| Compound | System | Theory | Remark | Result |
|---|---|---|---|---|
| one N atom replacing one O atom in a-InGaZnO4 cooled at a rate of 3 K ps⁻¹ | charge +1, as N bonded to an O, with O bonded to Zn at 1.98 Å, In at 2.23 Å, and N bonded to Ga at 1.90 Å, Zn at 2.01 Å, Zn at 2.01 Å | DFT-r2SCAN | a learned potential made the glass | O-N bond length 1.491 Å; highest harmonic wavenumber of the defect's atoms, with the host held 838 cm-1; Bader charge of that O -0.88 e; Bader charge of that N -0.88 e |
| amorphous SiO2 with free OH at a surface density of 1.4 groups/nm² | one impact of a neutral 25 eV Ar atom, incident along the normal, aimed at a point 0.1 Å from the highest Si atom, on a line that passes 1.28 Å from O at the top and 1.96 Å from H 0.1 Å above the top, slab at 0 K, depths below the host's highest atom, negative above it | r²SCAN molecular dynamics | one trajectory, not a mean; a learned potential made the glass | kinetic energy of the slab (at 65.8 fs) 10.92 eV; kinetic energy of the slab (at 80.8 fs) 9.23 eV; kinetic energy of the slab (at 95.8 fs) 8.50 eV; kinetic energy of the slab (at 136 fs) 10.57 eV |